Simulation summary

compound & space group & case & functional & remark & result \\
\hline
AlB2-type MgB2 & - & Nb_Mg defect, Nb doping level: 25% & optPBE-vdW & - & density of states within about 0.4 eV of the Fermi level 0.289 states/eV per atom \\
tetragonal Sc3ZnGa2 intermetallic & No. 123 & - & rVV10 & - & density of states within about 0.4 eV of the Fermi level 0.610 states/eV per atom \\
rhombohedral La3Ru2 intermetallic & No. 167 & - & r²SCAN & - & density of states within about 0.4 eV of the Fermi level 0.598 states/eV per atom \\
tetragonal RhNi4Cu15 intermetallic & No. 123 & Fe_Ni defect (site 2 of 2), Fe doping level: 25% & r²SCAN+rVV10 & - & density of states within about 0.4 eV of the Fermi level 0.697 states/eV per atom; spin polarisation near the Fermi level -13.48 %; net spin moment of the cell 3.135 μB; largest spin moment on one atom 3.131 μB \\
trigonal Hf5TiC2N4 & No. 164 & Ti_Hf^0 defect (site 2 of 3), 36 atoms per supercell & HSEsol & - & density of states within about 0.4 eV of the Fermi level 0.199 states/eV per atom \\
trigonal Ti4V2C3N3 & No. 156 & - & r²SCAN & - & density of states within about 0.4 eV of the Fermi level 0.439 states/eV per atom \\
monoclinic ScPdIn2 intermetallic & No. 12 & Pb_In defect (12-fold site), on 1 of 16 sublattice sites & GGA-PBEsol & - & density of states within about 0.4 eV of the Fermi level 0.567 states/eV per atom \\
hexagonal ScHfPt4In2 intermetallic & No. 187 & Ti_Hf defect, on 1 of 4 sublattice sites & r²SCAN-L & - & density of states within about 0.4 eV of the Fermi level 0.536 states/eV per atom \\
tetragonal TiNi2Cu intermetallic & No. 123 & Ni_Cu^0 defect, 32 atoms per supercell & TM & - & density of states within about 0.4 eV of the Fermi level 0.498 states/eV per atom \\
orthorhombic IrCoNi4Al6 intermetallic & No. 42 & - & r²SCAN & - & density of states within about 0.4 eV of the Fermi level 0.472 states/eV per atom \\
rhombohedral V3Mo3Sb2 (vanadium molybdenum antimonide) & No. 155 & W_Mo defect, on 1 of 12 sublattice sites & r²SCAN & - & density of states within about 0.4 eV of the Fermi level 0.610 states/eV per atom \\
orthorhombic MgPtP (magnesium platinum phosphide) & No. 26 & B_P defect (site 1 of 2), on 1 of 8 sublattice sites & r²SCAN+SOC & - & density of states within about 0.4 eV of the Fermi level 0.208 states/eV per atom \\
PtNb2S4Se2 & C2/m & neutral Nb vacancy, 27-atom cell & rVV10 & - & density of states within about 0.4 eV of the Fermi level 0.274 states/eV per atom \\
Ti2Nb2CN3 & P4mm & - & optB86b-vdW & - & density of states within about 0.4 eV of the Fermi level 0.447 states/eV per atom \\
tetragonal Mg6LaCu2 intermetallic & No. 123 & Mn_Cu defect, Mn doping level: 25% & r²SCAN+rVV10 & doubtful: the k-mesh, or the interpolation on it, may be too coarse & density of states within about 0.4 eV of the Fermi level 0.503 states/eV per atom; spin polarisation near the Fermi level -2.63 % \\
trigonal Ta2Mo2S7Te & No. 156 & v_Mo^0 defect (site 1 of 2), 36 atoms per supercell & r²SCAN+D3(BJ) & - & density of states within about 0.4 eV of the Fermi level 0.438 states/eV per atom \\